First-principles data

[B2GP-PLYP-D3(BJ)//ωB97X-D3(BJ)] gaseous Ir(NMe2)2⁻, singlet, anion of: bis(dimethylamido)iridium: ΔE_elec(triplet − singlet) = 0.65 eV
[r²SCAN] Si vacancy near the interface of pseudomorphic Si0.75Ge0.25 on Si(001), 3.4 Å into the Si0.75Ge0.25 from interface 1, at a site bonded to 4 Si, Fermi level at the VBM of Si0.75Ge0.25, against Si (remark: one site in one model; not checked against measurements): formation energy for a defect charge of +2 = 4.20 eV, formation energy for a defect charge of +1 = 3.94 eV, formation energy for a defect charge of -2 = 4.04 eV